Formula & Space group & Case & Theory & Remark & Result & lab value \\
\hline
Mn$_5$Ga$_2$C$_3$ (manganese gallium carbide) & R$\bar{3}$m, #166 & - & DFT (PBEsol) & - & crystal density 7.356 g/cc; average nearest-neighbour interatomic distance 2.068 Å; unit-cell parameter a 2.848 Å; cell parameter along the c axis 43.42 Å; mean distance between the Mn site and its first-shell neighbors 1.965 Å & - \\
Al$_2$NP & Pmma, #51 & - & r²SCAN+D3(BJ) & doubtful: the cells may differ in a second way, such as a distortion that only some of them made, so their differences needn't come from the stated change & crystal density 2.916 g/cc; unit-cell parameter a 4.928 Å & - \\
Lu$_2$Ni$_2$O$_7$ (lutetium nickel oxide) & Fd$\bar{3}$m, #227 & - & hybrid DFT (HSE06) & - & crystal density 8.497 g/cc; average nearest-neighbour interatomic distance 1.934 Å; unit-cell parameter a 9.675 Å; average distance from the Lu site to its 2 nearest neighbors 2.095 Å & - \\
ordered ZnSe$_{0.125}$Te$_{0.875}$ & Pmm2, #25 & - & DFT (r2SCAN) & - & crystal density 5.580 g/cc; average nearest-neighbour interatomic distance 2.599 Å; unit-cell parameter a 4.289 Å; lattice parameter b 8.578 Å; cell parameter along the c axis 12.09 Å; average distance from the Zn site to its 4 nearest neighbors 2.625 Å & - \\
UCo$_4$Al intermetallic & F$\bar{4}$3m, #216 & - & DFT (PBEsol) & - & crystal density 10.99 g/cc; average nearest-neighbour interatomic distance 2.486 Å; unit-cell parameter a 6.714 Å; average distance from the Co site to its 6 nearest neighbors 2.374 Å & - \\
Cu3Au-type Ni$_3$Pt & - & +1.5% uniaxial strain along [110] & DFT (PBEsol) & - & crystal density 13.14 g/cc; average nearest-neighbour interatomic distance 2.543 Å; min. Ni–1NN distance 2.543 Å; longest Ni bond length in the first coordination shell 2.583 Å; strain averaged over the two transverse directions -0.447 % & - \\
HgLi$_2$SiSe$_4$ & C2, #5 & - & hybrid DFT (HSE06) & - & crystal density 4.752 g/cc; average nearest-neighbour interatomic distance 2.400 Å & - \\
InN (indium nitride) & P4$_2$/mnm, #136 & - & DFT (r2SCAN) & - & crystal density 6.541 g/cc; average nearest-neighbour interatomic distance 2.135 Å; unit-cell parameter a 6.069 Å; cell parameter along the c axis 3.552 Å; average distance from the N site to its 4 nearest neighbors 2.166 Å & InN (hexagonal, P63mc): density = 6.88 g/cm³ (298 K) \\
AlAgSiTe$_2$Se$_2$ & P1, #1 & - & hybrid DFT (HSE06) & - & crystal density 4.786 g/cc; average nearest-neighbour interatomic distance 2.428 Å; unit-cell parameter a 6.897 Å; lattice parameter b 6.895 Å; cell parameter along the c axis 13.39 Å & - \\
H$_2$TeAsF$_5$ & P2$_1$, #4 & - & r²SCAN+D3(BJ) & doubtful: the cells may differ in a second way, such as a distortion that only some of them made, so their differences needn't come from the stated change & crystal density 3.538 g/cc; average nearest-neighbour interatomic distance 1.785 Å; unit-cell parameter a 5.422 Å; lattice parameter b 6.904 Å; cell parameter along the c axis 7.570 Å; angle between the a and c axes of the conventional cell 97.16 ° & - \\
CoPtRu₂Al₄ & P4mm & - & DFT (PBEsol) & - & crystal density 9.018 g/cc; average nearest-neighbour interatomic distance 2.528 Å; unit-cell parameter a 2.979 Å; cell parameter along the c axis 11.70 Å; average distance from the Ru site to its 8 nearest neighbors 2.555 Å & - \\
FeS (iron sulfide) & P6$_3$/mmc, #194 & - & DFT (r2SCAN) & doubtful: a missing or small moment may come from starting with too little spin, or none & crystal density 5.972 g/cc; average nearest-neighbour interatomic distance 2.306 Å; unit-cell parameter a 3.333 Å; cell parameter along the c axis 5.081 Å; average distance from the Fe site to its 6 nearest neighbors 2.306 Å & FeS (P-62c): density = 4.84 g/cm³ (given as specific gravity) \\
Zr$_3$Ta$_3$Si$_4$ (zirconium tantalum silicide) & Amm2, #38 & - & DFT (r2SCAN) & - & crystal density 9.039 g/cc; average nearest-neighbour interatomic distance 2.566 Å; unit-cell parameter a 3.677 Å; lattice parameter b 9.666 Å; cell parameter along the c axis 9.602 Å; average distance from the Zr site to its 6 nearest neighbors 2.744 Å & - \\
Eu$_2$CuH$_6$ (europium copper hydride) & P$\bar{3}$m1, #164 & - & DFT (PBEsol) & - & crystal density 7.126 g/cc; average nearest-neighbour interatomic distance 1.910 Å; unit-cell parameter a 4.993 Å; cell parameter along the c axis 4.031 Å; average distance from the Cu site to its 6 nearest neighbors 1.766 Å & - \\
USnO4 & I41/amd & - & DFT (PBEsol) & - & crystal density 7.806 g/cc; average nearest-neighbour interatomic distance 2.056 Å; unit-cell parameter a 6.691 Å; cell parameter along the c axis 7.995 Å; average distance from the Sn site to its 4 nearest neighbors 2.237 Å & - \\
Ga$_5$InN$_6$ (gallium indium nitride) & P2/m, #10 & - & DFT (r2SCAN) & - & crystal density 7.582 g/cc; average nearest-neighbour interatomic distance 2.109 Å; unit-cell parameter a 5.285 Å; lattice parameter b 3.041 Å; cell parameter along the c axis 7.460 Å; angle between the a and c axes of the conventional cell 90.05 ° & - \\
Y2Pt4CdGa & P-3m1 & - & DFT (r2SCAN) & - & crystal density 12.19 g/cc; average nearest-neighbour interatomic distance 2.754 Å; unit-cell parameter a 4.457 Å; cell parameter along the c axis 9.030 Å; average distance from the Cd site to its 6 nearest neighbors 2.720 Å & - \\
HfSn$_2$WSe$_8$ (hafnium tin tungsten selenide) & P3m1, #156 & - & r²SCAN+rVV10 & - & crystal density 6.907 g/cc; average nearest-neighbour interatomic distance 2.656 Å; unit-cell parameter a 3.708 Å; cell parameter along the c axis 24.86 Å; average distance from the W site to its 6 nearest neighbors 2.602 Å & - \\
HfZrO4 & P21/c & - & DFT (r2SCAN) & - & crystal density 7.308 g/cc; average nearest-neighbour interatomic distance 2.083 Å; unit-cell parameter a 5.823 Å; lattice parameter b 4.843 Å; cell parameter along the c axis 5.821 Å; angle between the a and c axes of the conventional cell 112.5 ° & - \\
TaHfSiGe & P2$_1$/m, #11 & - & DFT (r2SCAN) & - & crystal density 11.51 g/cc; average nearest-neighbour interatomic distance 2.568 Å; unit-cell parameter a 5.142 Å; lattice parameter b 3.745 Å; cell parameter along the c axis 7.323 Å; angle between the a and c axes of the conventional cell 109.6 ° & - \\
FePdS2 & P-6m2 & - & DFT (r2SCAN) & - & crystal density 5.886 g/cc; average nearest-neighbour interatomic distance 2.282 Å; unit-cell parameter a 3.161 Å; cell parameter along the c axis 7.380 Å; average distance from the Fe site to its 6 nearest neighbors 2.311 Å & - \\
PtRu5Al6 & Cmmm & - & DFT (r2SCAN) & - & crystal density 8.942 g/cc; average nearest-neighbour interatomic distance 2.564 Å; unit-cell parameter a 4.222 Å; lattice parameter b 12.66 Å; cell parameter along the c axis 5.990 Å; average distance from the Ru site to its 8 nearest neighbors 2.582 Å & - \\
TaB12 & Fm-3m & - & DFT (r2SCAN) & - & crystal density 5.248 g/cc; average nearest-neighbour interatomic distance 1.738 Å; unit-cell parameter a 7.326 Å; average distance from the Ta site to its 24 nearest neighbors 2.719 Å & - \\
Y$_4$GeAsSe$_2$ & P2/m, #10 & - & DFT (PBEsol) & - & crystal density 5.775 g/cc; average nearest-neighbour interatomic distance 2.848 Å; unit-cell parameter a 7.043 Å; lattice parameter b 4.065 Å; cell parameter along the c axis 7.044 Å; angle between the a and c axes of the conventional cell 109.5 ° & - \\